Simulation summary

RPBE on r2SCAN geometries run on WC (tungsten carbide) (space group P-6m2), hafnium incorporated on the tungsten sublattice (HfW) (remark: not checked against measurements; may not be converged with the cell's size) finished: dissolution energy of Hf with elemental bulk Hf and W as reference states = 0.81 eV
DD-PBE0 on r2SCAN geometries run on an extra Mg atom in amorphous CaMgSi2O6, charge 0, mean over cells' lowest sites (remark: not checked against measurements; a learned potential made the glass) finished: dissolution energy with respect to a free Mg atom = -1.62 eV
PBEsol on rescaled RPBE geometries run on Ni (nickel) (space group Fm-3m), interstitial iodine (I(i)), ferromagnetic, most stable site, I taken from I2 gas (remark: not checked against measurements; the lowest interstitial has a host atom off its site, which may take a high barrier to reach; in the undisturbed crystal it would dissolve less, bind to vacancies more strongly and perhaps move faster; the small cell strains the interstitial, raising its energy) finished: solution energy without ZPE correction = 6.58 eV, E_sol incl. RPBE ZPE = 6.60 eV
PBEsol on r2SCAN geometries run on Re (space group P63/mmc), Sb on Re's site (remark: not checked against measurements) finished: solution energy of Sb relative to bulk Sb = 1.42 eV
RPBE on r2SCAN geometries run on Ru2Al3 (space group I4/mmm), silver incorporated on the aluminum sublattice (AgAl), the lowest of the inequivalent sites (remark: not checked against measurements) finished: dissolution energy of Ag with elemental bulk Ag and Al as reference states = 2.54 eV
RPBE on r2SCAN geometries run on V2N (divanadium nitride) (space group P-31m), yttrium incorporated on the vanadium sublattice (Y(V)) (remark: not checked against measurements) finished: dissolution energy of Y with elemental bulk Y and V as reference states = 2.15 eV
optB86b-vdW on r2SCAN geometries run on TaB2 (space group P6/mmm), Ga on B's site (remark: not checked against measurements) finished: dissolution energy of Ga with elemental bulk Ga and B as reference states = 3.89 eV
DFT-r2SCAN run on Ta5N6 (space group P6_3/mcm), silver incorporated on the tantalum sublattice (AgTa), the lowest of the inequivalent sites (remark: not checked against measurements; the ideal crystal is unstable in this method) finished: dissolution energy of Ag with elemental bulk Ag and Ta as reference states = 3.58 eV
PBEsol on rescaled r2SCAN geometries run on Ni3Si (trinickel silicide) (space group Pm-3m), Cl trapped at a vacancy of Si, Cl next to 12 Ni, including the vacancy's formation, Cl taken from HCl with release of H2, removed Si referred to the pure element (remark: not checked against measurements) finished: solution energy without ZPE correction = 5.49 eV, energy of dissolution (r2SCAN ZPVE included) = 5.47 eV
PBEsol on r2SCAN geometries run on MoC (molybdenum monocarbide) (space group P-6m2), titanium incorporated on the molybdenum sublattice (TiMo) (remark: not checked against measurements) finished: dissolution energy of Ti with elemental bulk Ti and Mo as reference states = 0.10 eV
optB86b-vdW on r2SCAN geometries run on TiSi2 (space group Cmcm), Ga on Ti's site, rich limits set by the pure elements or spontaneous vacancies, ignoring other compounds (remark: not checked against measurements) finished: solution energy of Ga under Ti-rich conditions, relative to bulk Ga = 4.51 eV, solution energy of Ga under Si-rich conditions, relative to bulk Ga = 2.81 eV
optB86b-vdW on r2SCAN geometries run on AlTi2N (space group No. 194), Ag incorporated on the N sublattice (remark: not checked against measurements) finished: defect formation energy of dissolved Ag, chemical potentials set by bulk Ag and N2 = 9.86 eV